Calculated properties

Sc3C2 (P-3m1), neutral point defect V_C, C-rich limit, 35-atom supercell / rMS-RPBEl (remark: doubtful: it includes the strain energy of another functional's geometry) / formation enthalpy: 0.4 eV
B2 OsAl, (1 1 0) facet, film 10.6 angstroms in thickness / HSEsol / calculated bandgap energy: 0.0 eV; vs measured: bulk OsAl (Pm-3m): band gap 0 eV (a metal, no gap)
TiTaMo2 (P4mm) / PET-OMat-S (machine-learned potential) / G_VRH: 56.91 GPa / Young's modulus (Voigt–Reuss–Hill average): 155.0 GPa / C11: 298.4 GPa / C12: 141.0 GPa / C13: 142.9 GPa / C33: 241.0 GPa
TaNb3Pt4Si4 (Pm) / OFR2 (remark: doubtful: it includes the strain energy of another functional's geometry) / E_f: -0.8 eV/atom
NiAgRuCu2Al5 (Cm) / r²SCAN / density: 6.127 g/cm^3 / mean nearest-neighbour (NN) spacing: 2.452 Å / unit-cell parameter a: 12.37 Å / b-axis length: 3.990 Å / c-axis lattice parameter: 6.786 Å / lattice angle β of the conventional cell: 121.0 °
CaSi3 (I4/mmm) / vdW-DF3-opt1 / electronic DOS in a window of about ±0.4 eV centered on the Fermi energy: 0.345 states/eV per atom
Th2S3-type Ti2O3 (Pnma), Hf substituting for Ti (site 2 of 2), 12.5% Hf / HSE / calculated largest eigenvalue gap in the neighborhood of the Fermi level: 1.949 eV; vs measured: undoped Ti2O3 (corundum, R-3c): band gap 0.2 eV (298 K)
Nb2W8Mo (C2/m), (100) surface, 15.6 Å film / HSE / vacuum work function: 3.8 eV
CdTaNbO6 (Cm) / LDA / average volume per atom: 13 A^3/atom
V4SeS7 (P3m1) / rVV10 / density: 3.884 g/cm^3 / mean nearest-neighbour (NN) spacing: 2.379 Å / unit-cell parameter a: 6.527 Å / c-axis lattice parameter: 5.879 Å / average distance from Se to its 3 nearest neighbors: 2.524 Å / average distance from S to its 3 nearest neighbors: 2.374 Å
GeAs2Te4 (R-3m), nanosheet, 1L / r²SCAN+rVV10 / orientationally averaged effective hole mass (harmonic average): 0.276 m_0
TiAl8 (I4/mmm), (0 0 1) facet, film 7.8 angstroms in thickness / GAM / electronic DOS in a window of about ±0.2 eV centered on the Fermi energy: 0.631 states/eV per atom
Cd4HgS3Te2 (Cm), neutral point defect Hg_Cd (next to 3 S and 1 Te), 30-atom supercell, referenced to the pure elements / HSE / formation enthalpy: 1.0 eV
Ta5W4Zn (P4/mmm), (101) surface, 12.7 Å film / vdW-DF3-opt2 / vacuum work function: 4.2 eV
MAX-phase Ti2GaC, (11-20) facet, film 6.1 angstroms in thickness / GGA-PBEsol / electronic DOS in a window of about ±0.2 eV centered on the Fermi energy: 0.749 states/eV per atom
Mg4CuIn (C2/c), (0 0 1) facet, film 9.9 angstroms in thickness / GGA-PBEsol / surface energy σ: 0.9 J m-2
PtAu2Cu4 (I4/mmm) / HSE / electronic DOS in a window of about ±0.4 eV centered on the Fermi energy: 0.234 states/eV per atom
NbCo2Ga (Fm-3m), (110) surface, 8.3 Å film / BLYP / electronic DOS in a window of about ±0.2 eV centered on the Fermi energy: 0.905 states/eV per atom / DOS spin polarization near EF: 4.19 % / maximum local spin moment: 0.363 μB
Sc4FeTe (C2/c), (0 0 1) facet, film 10.1 angstroms in thickness / LDA / calculated bandgap energy: 0.0 eV
AuCu2SiS4 (I-42m), (1 0 0) facet, film 13.4 angstroms in thickness / r²SCAN-L / electronic DOS in a window of about ±0.2 eV centered on the Fermi energy: 0.654 states/eV per atom
Fe3GaSi2 (P6/mmm), neutral point defect C_i, cell size N_atoms = 36 / GGA-PBEsol / electronic DOS in a window of about ±0.4 eV centered on the Fermi energy: 0.656 states/eV per atom / DOS spin polarization near EF: -51.59 % / maximum local spin moment: 1.508 μB
Sc2ZrS3 (P6_3/mmc), point defect Mo_Zr, site fraction 1/6 / N12 / electronic DOS in a window of about ±0.4 eV centered on the Fermi energy: 0.517 states/eV per atom
Sc2Rh4ZnGa (P4/mmm), neutral point defect Zn_Rh, 32-atom supercell, referenced to the pure elements / MS-B86bl (remark: doubtful: it includes the strain energy of another functional's geometry) / formation enthalpy: 1.3 eV
Ti5In6 (Immm), (0 0 1) facet, film 6.6 angstroms in thickness / GGA-PBEsol / surface energy σ: 1.5 J m-2
Sr2ScSbO6 (I4/m), neutral point defect V_Sr, 30-atom supercell, referenced to the pure elements / r²SCAN+D3(BJ) / formation enthalpy: 10.4 eV
YCoBN (P4/nmm) / r²SCAN / unit-cell parameter a: 3.464 Å / c-axis lattice parameter: 7.460 Å
MgZnIn4O8 (R3m) / B3LYP / calculated largest eigenvalue gap in the neighborhood of the Fermi level: 3.019 eV / calculated occupied-unoccupied gap: 3.019 eV
RbKCdO2 (I4mm), (1 1 0) facet, film 11.3 angstroms in thickness / GGA-PBEsol / electron affinity (EA): 2.3 eV
Zr3RhGa5 (P31m), neutral point defect V_Zr, cell size N_atoms = 27 / r²SCAN / electronic DOS in a window of about ±0.4 eV centered on the Fermi energy: 0.326 states/eV per atom
Pt2Te2Se3S5 (P1) / r²SCAN (remark: doubtful: the gap is so narrow that the bands may be inverted) / electron effective mass m*: 0.41 m_0
VGeO4 (I4_1md) / r²SCAN / orientationally averaged effective hole mass (harmonic average): 3.981 m_0 / G_VRH: 140.0 GPa / Young's modulus (Voigt–Reuss–Hill average): 356.0 GPa / C11: 515.7 GPa / C12: 34.91 GPa / C13: 190.1 GPa
Cd4Al15GeAs16S4 (R3m) / optB88-vdW (remark: doubtful: the moment doesn't fit the electron count, so bands are partly filled on this k-mesh) / maximum local spin moment: 0.097 μB